Simulation summary

When the reaction SiClF3* → SiF3* + Cl* on Si/Ti-terminated C54-TiSi2(131) (axes a < b < c) is calculated with r2SCAN+rVV10//rev-vdW-DF2 (remark: the same calculation in rev-vdW-DF2 missed its lab check), the activation barrier relative to the adsorbed reactant is 0.19 eV and the transition-state energy referenced to the vapor-phase reactant is -0.52 eV.
When dissociation of adsorbed BF into B* and F* on Mo(110) at a B precoverage of 23.2 nm⁻² (slab cell with a surface area of 1.12 nm²) is calculated with RPBE//rev-vdW-DF2 (remark: the barrier may be too high, as the path starts above the reactants' lowest state), the activation barrier relative to the adsorbed reactant is 1.49 eV, the reverse E_a relative to isolated adsorbed products is 1.48 eV and the ΔE_a,app (covered − clean), with gas-phase reference states is -0.44 eV.
We ran RPBE//rev-vdW-DF2 on Rh(CH₂CHCCH₂)* → Rh* + CH₂CHCCH₂* on the Rh(211) surface and found that its activation barrier relative to the adsorbed reactant is 0.68 eV.
We ran r2SCAN+rVV10//rev-vdW-DF2 on the O-transfer step from adsorbed CFO to the Ir(211) surface, CFO* → CF* + O* (remark: the same calculation in rev-vdW-DF2 missed its lab check) and found that its activation barrier relative to the adsorbed reactant is 1.54 eV.
We ran rev-vdW-DF2 on the reaction Ru(EtCp)(dmpd)* → Ru(cyclo[C(CH2CH2)CHCHCHCH])(dmpd)* + H* on Ru(10-11) (dmpd: 2,4-dimethylpentadienyl) (remark: this method missed its lab check) and found that its activation barrier relative to the adsorbed reactant is 0.88 eV and its transition-state energy referenced to the vapor-phase reactant is -0.92 eV.
When the reaction Ir(acac)(CO)2* → Ir(CO)2* + acac* on Si-terminated IrSi(011) (axes b < a < c) (acac: acetylacetonate) is calculated with RPBE//rev-vdW-DF2 (remark: the top lies below the separated reactants or products), the activation barrier relative to the adsorbed reactant is -0.05 eV and the transition-state energy referenced to the vapor-phase reactant is -0.73 eV.
When the reaction SiH2Cl* → SiH2* + Cl* on Si-terminated tetragonal MoSi2(112) is calculated with rev-vdW-DF2 (remark: this method missed its lab check; the saddle is mainly another motion than the bond's breaking), the activation barrier relative to the adsorbed reactant is 0.72 eV.
When the reaction Al(C2H5)(acac)* → Al(acac)* + C2H5* on Al/Ni-terminated NiAl(110) (acac: acetylacetonate) is calculated with RPBE//rev-vdW-DF2, the activation barrier relative to the adsorbed reactant is 0.69 eV.